{"compound": "YLu3W4N12", "space_group": "C2", "method": "optPBE-vdW", "remark": "doubtful: it includes the strain energy of another functional's geometry", "excess enthalpy over a mechanical mixture of C2/c YWN₃ and C2/c LuWN₃ [meV/atom]": 5.442}
{"compound": "LuN₁₂W₄Y₃", "space_group": "#5", "method": "DFT (PBEsol)", "excess enthalpy over a mechanical mixture of C2/c YWN₃ and C2/c LuWN₃ [meV/atom]": -5.598}